Simulation summary

## gaseous GaBr3(NHMe2), name: tribromo(dimethylamine)gallium
ωB97M-V//ωB97X-D3(BJ) results
Br 4p share of the orbital emptied by vertical ionization: 99 %
root-mean-square radius of the orbital emptied by vertical ionization: 2.4 Å

## gaseous GaMe2Br, name: bromodimethylgallium
ωB97M-V//ωB97X-D3(BJ) results
Br 4p share of the orbital emptied by vertical ionization: 62 %
C 2p share of the orbital emptied by vertical ionization: 31 %
root-mean-square radius of the orbital emptied by vertical ionization: 2.1 Å

## gaseous PHBr2, name: dibromophosphine
ωB97M-V//ωB97X-D3(BJ) results
Br 4p share of the orbital emptied by vertical ionization: 54 %
P 3p share of the orbital emptied by vertical ionization: 29 %
P 3s share of the orbital emptied by vertical ionization: 11 %
H 1s share of the orbital emptied by vertical ionization: 5 %
root-mean-square radius of the orbital emptied by vertical ionization: 2.0 Å

## gaseous CHF2Br, name: bromodifluoromethane
ωB97M-V//ωB97X-D3(BJ) results
Br 4p share of the orbital emptied by vertical ionization: 96 %
root-mean-square radius of the orbital emptied by vertical ionization: 1.3 Å

## gaseous TiCl3Br, name: bromotrichlorotitanium
ωB97M-V//ωB97X-D3(BJ) results
Br 4p share of the orbital emptied by vertical ionization: 76 %
Cl 3p share of the orbital emptied by vertical ionization: 21 %
root-mean-square radius of the orbital emptied by vertical ionization: 1.9 Å

## gaseous GaClBr2, name: dibromochlorogallium
ωB97M-V//ωB97X-D3(BJ) results
Br 4p share of the orbital emptied by vertical ionization: 98 %
root-mean-square radius of the orbital emptied by vertical ionization: 2.3 Å

## gaseous BrF3, name: bromine trifluoride
ωB97M-V//ωB97X-D3(BJ) results
Br 4p share of the orbital emptied by vertical ionization: 56 %
F 2p share of the orbital emptied by vertical ionization: 43 %
root-mean-square radius of the orbital emptied by vertical ionization: 1.5 Å

## gaseous PClBr2, name: dibromochlorophosphine
ωB97M-V//ωB97X-D3(BJ) results
Br 4p share of the orbital emptied by vertical ionization: 46 %
P 3p share of the orbital emptied by vertical ionization: 25 %
P 3s share of the orbital emptied by vertical ionization: 15 %
Cl 3p share of the orbital emptied by vertical ionization: 13 %
root-mean-square radius of the orbital emptied by vertical ionization: 2.1 Å

## gaseous BOBr, name: bromooxoboron
ωB97M-V//ωB97X-D3(BJ) results
Br 4p share of the orbital emptied by vertical ionization: 58 %
O 2p share of the orbital emptied by vertical ionization: 40 %
root-mean-square radius of the orbital emptied by vertical ionization: 1.8 Å

## gaseous NFBr2, name: dibromofluoroamine
ωB97M-V//ωB97X-D3(BJ) results
Br 4p share of the orbital emptied by vertical ionization: 53 %
N 2p share of the orbital emptied by vertical ionization: 31 %
F 2p share of the orbital emptied by vertical ionization: 8 %
N 2s share of the orbital emptied by vertical ionization: 7 %
root-mean-square radius of the orbital emptied by vertical ionization: 1.8 Å

## gaseous BCl2Br, name: bromodichloroborane
ωB97M-V//ωB97X-D3(BJ) results
Br 4p share of the orbital emptied by vertical ionization: 77 %
Cl 3p share of the orbital emptied by vertical ionization: 23 %
root-mean-square radius of the orbital emptied by vertical ionization: 1.8 Å

## gaseous AlF2Br, name: bromodifluoroaluminium
ωB97M-V//ωB97X-D3(BJ) results
Br 4p share of the orbital emptied by vertical ionization: 94 %
root-mean-square radius of the orbital emptied by vertical ionization: 1.3 Å

## gaseous SnFBr3, name: tribromofluorotin
ωB97M-V//ωB97X-D3(BJ) results
Br 4p share of the orbital emptied by vertical ionization: 99 %
root-mean-square radius of the orbital emptied by vertical ionization: 2.0 Å

## gaseous GaCl2Br, name: bromodichlorogallium
ωB97M-V//ωB97X-D3(BJ) results
Br 4p share of the orbital emptied by vertical ionization: 89 %
Cl 3p share of the orbital emptied by vertical ionization: 10 %
root-mean-square radius of the orbital emptied by vertical ionization: 1.6 Å

## gaseous NClBr2, name: dibromochloroamine
ωB97M-V//ωB97X-D3(BJ) results
Br 4p share of the orbital emptied by vertical ionization: 42 %
N 2p share of the orbital emptied by vertical ionization: 34 %
Cl 3p share of the orbital emptied by vertical ionization: 16 %
N 2s share of the orbital emptied by vertical ionization: 7 %
root-mean-square radius of the orbital emptied by vertical ionization: 1.8 Å

## gaseous CHBr3, name: tribromomethane
ωB97M-V//ωB97X-D3(BJ) results
Br 4p share of the orbital emptied by vertical ionization: 100 %
root-mean-square radius of the orbital emptied by vertical ionization: 2.2 Å